| Compound | Symmetry | Functional | Highest ²⁰⁹Bi NQR frequency [MHz] |
|---|---|---|---|
| K4NaBi2 | R-3m | r²SCAN+rVV10 | 188.57 |
| demicheleite-(Cl) (bismuth sulfochloride) | - | r²SCAN+D4 | 62.6 |
| Bi(HF2)F4 | P-1 | r²SCAN+rVV10 | 95.8 |
| Bi2BrCl | Cm | r²SCAN | 291.9 |
| bismuth tellurochloride | P63mc | r²SCAN+D4 | 1.10 |
| BiPO4 | P21/m | r²SCAN+rVV10 | 37.5 |
| BiSiBr5 | P21/m | r²SCAN+D4 | 205.0 |